DFT results

Calculations on substitutional Cl on the O site in rutile GeO2 (P4_2/mnm, No. 136) (charge state +1, free-carrier scattering neglected, defect concentration 1 × 10²⁰ cm⁻³, directionally averaged) with HSE06 (partly with r2SCAN force constants) + T-matrix and Boltzmann transport (remark: the same calculation in r2SCAN missed its lab check on dopants that give free carriers; rough, as an atom is too loosely held to be harmonic) yield a κ_L (300 K, defect mass perturbation only) of 50.9 W m⁻¹ K⁻¹.
With ωB97X-D3(BJ), we obtain for gaseous IrCp2 (name: bis(cyclopentadienyl)iridium) a Hirshfeld charge of the iridium atom of 0.11 e, a sum of Hirshfeld atomic charges over each C5H5 ligand of -0.05 e, an Ir Hirshfeld spin population of 0.57 and a Hirshfeld spin population on each cyclopentadienyl ligand of 0.21.
With r2SCAN + T-matrix and Boltzmann transport, we obtain for substitutional Zn on the Ga site in α-Ga2O3 (R-3c, No. 167) (-1 charge state, 1 × 10²⁰ defects per cm³, at 300 K within the relaxation time approximation, excluding scattering by free carriers) (remark: this method missed its lab check on dopants that give free carriers; the defect's scattering is probably a little low) a ν at 50% cumulative κ_L of 2.6 THz and a phonon mean free path at 50% cumulative thermal conductivity of 69 nm.
With HSE06 on r2SCAN+rVV10 geometries, we obtain for orthorhombic Pca2_1 ZrO2 with Y and Ge on 6.25% and 3.12% of the cation sites and compensating V_O on 1.56% of the O sites (unstressed, a single quasi-random Zr29Y2GeO63 supercell, uniform P reversal in which polar and spacer layers trade places) (remark: not checked against measurements) a polarisation switching barrier of 28.3 meV per formula unit.
With LAK on r2SCAN geometries, we obtain for a Ga atom (bonded to 4 O; 3.67 Å from the defect) at interstitial H (charge -1; as a hydroxyl; nearest metals Ga at 2.4 Å, Zn at 2.5 Å, In at 3.1 Å, Ga at 3.4 Å and Zn at 3.7 Å) in amorphous In-Ga-Zn-O (In:Ga:Zn = 1:3:2) (remark: such values missed their lab check; a learned potential made the glass; it may ionize in a larger cell; metals trap two of the electrons, and in HSE06 such forms are almost never as stable as charge +1) a ⁷¹Ga quadrupole coupling constant (C_Q) of -10.2 MHz.
With HSE06 on r2SCAN geometries, we obtain for an O atom (bonded to 4 In at 2.13 to 2.35 Å) (the lower in coupling of 2 such) in amorphous In2O3 (defect-free, quenched sample 1) (remark: such values missed their lab check; a learned potential made the glass) a C_Q(¹⁷O) of -2.20 MHz.
With r2SCAN-D4//ωB97X-D3(BJ), we obtain for the gas-phase dissociation NH2 → NH + H (remark: not checked against measurements) an energy required to break the bond at T = 0 K of 3.96 eV.
With harmonic transition-state theory on RPBE//rev-vdW-DF2, we obtain for the reaction SiN(CH3)2* + H* → HN(CH3)2* + Si* on Mo/Si-terminated tetragonal MoSi2(110) a base-10 logarithm of the per-site forward rate constant in s⁻¹ at 200 °C and unit coverages of -0.8, a base-10 logarithm of the per-site forward rate constant in s⁻¹ at 300 °C and unit coverages of 1.7, a base-10 logarithm of the per-site forward rate constant in s⁻¹ at 400 °C and unit coverages of 3.4 and a log10 of the reverse rate constant in s⁻¹ at 300 °C, per site at unit coverages of -1.3.